{"formula": "GaInTeS", "sg": "Cm", "case": "Cm order with 50% unlike pairs", "xc": "LDA", "remark": "doubtful: it includes the strain energy of another functional's geometry", "energy relative to the Pm ordering with 100% unlike pairs [meV per atom]": 28.35}